First-principles data

* polar orthorhombic (Pca21) Hf0.25Zr0.75O2 with Ti on 3.12% of the cation sites, stress-free, one quasi-random Zr24Hf7TiO64 cell, uniform polarization reversal through the tetragonal structure: r²SCAN+rVV10 mean travel of the anions relative to the cations 0.569 Å, effective charge of an anion over its travel -1.97 e
* Al,Cl-codoped polar orthorhombic ZrO₂ (Pca2₁) with Al on 3.12% of cation sites and Cl on 1.56% of anion sites, stress-free, one quasi-random Zr31AlO63Cl cell, uniform polarization reversal through the tetragonal structure: r²SCAN+rVV10 mean travel of the anions relative to the cations 0.496 Å, effective charge of an anion over its travel -1.94 e
* polar orthorhombic (Pca21) Hf₀.₅Zr₀.₅O₂ with Sc on 12.5% of the cation sites and compensating vacancies on 3.12% of the O sites, (001) film at +2% biaxial strain, one quasi-random Hf14Zr14Sc4O62 cell, uniform polarization reversal through the tetragonal structure: r²SCAN+rVV10 (remark: the tetragonal structure is distorted) mean travel of the anions relative to the cations 0.431 Å, effective charge of an anion over its travel -1.87 e
* polar orthorhombic (Pca21) Hf0.5Zr0.5O2 with Al on 6.25% of the cation sites and Ta on 6.25% of the cation sites, (001) film at 0% biaxial strain, one quasi-random Hf14Zr14Al2Ta2O64 cell, uniform polarization reversal through the tetragonal structure: r²SCAN+rVV10 (remark: the tetragonal structure is distorted) mean travel of the anions relative to the cations 0.510 Å, effective charge of an anion over its travel -1.96 e
* polar orthorhombic (Pca21) HfO2 with La on 6.25% of the cation sites and compensating vacancies on 1.56% of the O sites, (001) film at -2% biaxial strain, one quasi-random Hf30La2O63 cell, uniform polarization reversal with oxygen crossing the cation planes, through Pbcm: r²SCAN+rVV10 mean travel of the anions relative to the cations 0.682 Å, effective charge of an anion over its travel -1.99 e